Simulation summary

Crystal	Space group	Case	Method	Remark	E_f [eV]
trigonal ordered Ge0.6875Si0.3125	P3m1, No. 156	neutral Ge vacancy (site 11 of 11), supercell of 48 atoms, under silicon-rich conditions	PET-OMat-S (machine-learned potential)	-	2.28
orthorhombic NbTi3O8	Pmm2, No. 25	neutral Ti self-interstitial, 24-atom supercell, referenced to the pure elements	r2SCAN+SOC	doubtful: it includes the strain energy of another functional's geometry	1.61
V2MnBr6	C2/m	neutral Br vacancy (next to 1 Mn and 2 V), 27-atom cell, from the pure elements	DFT-LDA	not the ground state; doubtful: it includes the strain energy of another functional's geometry	4.36
InAl3P2As2	P3m1	neutral As vacancy (next to 4 Al), 32-atom cell, from the pure elements	DFT (r2SCAN)	-	4.47
Ca2Ir3ZnGa4	P-4m2	neutral Ga-on-Ir antisite (4-fold site), 30-atom cell, from the pure elements	DFT (PBEsol)	-	0.10
YPdTl	P31m	neutral Y-on-Pd antisite (next to 3 Tl and 6 Y), 27-atom cell, from the pure elements	DFT (r2SCAN)	-	3.10
Ba6RhSb2	P31m	neutral Sb interstitial, 27-atom cell, from the pure elements	vdW-DF3-opt1	doubtful: it includes the strain energy of another functional's geometry	-1.96
NbW3S5Te3	P3m1	neutral Te vacancy (site 3 of 3), 36-atom cell, from the pure elements	SCAN	doubtful: it includes the strain energy of another functional's geometry	1.14
tetragonal SrRh2Zn2	I4/mmm, No. 139	neutral Rh vacancy (4-fold site), 30-atom supercell, referenced to the pure elements	r2SCAN+SOC	doubtful: it includes the strain energy of another functional's geometry	0.54
Tl5Te2Br	I4/mcm	neutral Tl-on-Te antisite, 32-atom cell, from the pure elements	DFT (r2SCAN)	-	2.56
CdHgZn2S4	I-4	neutral Hg-on-Cd antisite, 32-atom cell, from the pure elements	PET-OMat-S+D3(BJ) (machine-learned potential)	-	0.98
monoclinic ordered Ge0.875Si0.125	Pm, No. 6	neutral Si-on-Ge antisite defect (site 6 of 7), supercell of 32 atoms, under silicon-rich conditions	DFT (r2SCAN)	-	0.04